compound; symmetry; theory; remark; energy of formation [eV per atom]
ordered Ba2Cu2Te0.5S0.5Se2; P-1; GGA-PBEsol; doubtful: it relaxed to a cell whose proportions differ from the given one's by over 8%; -1.1